At the r²SCAN+U level, CrVF6 (R-3) shows a mean on-site interatomic force constant (IFC) for Cr of 435 N/m, a mean on-site interatomic force constant (IFC) for V of 389 N/m and a mean on-site interatomic force constant (IFC) for F of 143 N/m.
According to r2SCAN meta-GGA, MnB (Cmcm) has a mean on-site interatomic force constant (IFC) for Mn of 256 N/m and a mean on-site interatomic force constant (IFC) for B of 228 N/m.
At the r2SCAN meta-GGA level, IrVO5 (C2/c) shows a mean on-site interatomic force constant (IFC) for Ir of 645 N/m, a mean on-site interatomic force constant (IFC) for V of 678 N/m and a mean on-site interatomic force constant (IFC) for O of 252 N/m.
At the r2SCAN meta-GGA level, ZrSnO4 (Cmmm) shows a mean on-site interatomic force constant (IFC) for Zr of 341 N/m, a mean on-site interatomic force constant (IFC) for Sn of 393 N/m and a mean on-site interatomic force constant (IFC) for O of 213 N/m.
According to r2SCAN meta-GGA, BaSrSn (Pnma) has a mean on-site interatomic force constant (IFC) for Ba of 36 N/m, a mean on-site interatomic force constant (IFC) for Sr of 54 N/m and a mean on-site interatomic force constant (IFC) for Sn of 53 N/m.
At the r2SCAN meta-GGA level, GdBi2O4Cl (P4/mmm) shows a mean on-site interatomic force constant (IFC) for Gd of 194 N/m, a mean on-site interatomic force constant (IFC) for Bi of 214 N/m, a mean on-site interatomic force constant (IFC) for O of 153 N/m and a mean on-site interatomic force constant (IFC) for Cl of 29 N/m.
According to r²SCAN+U+rVV10, CrF5 (Pbcm) has a mean on-site interatomic force constant (IFC) for Cr of 743 N/m and a mean on-site interatomic force constant (IFC) for F of 188 N/m.
According to r2SCAN meta-GGA, HoPtSb (F-43m) has a mean on-site interatomic force constant (IFC) for Ho of 159 N/m, a mean on-site interatomic force constant (IFC) for Pt of 113 N/m and a mean on-site interatomic force constant (IFC) for Sb of 137 N/m.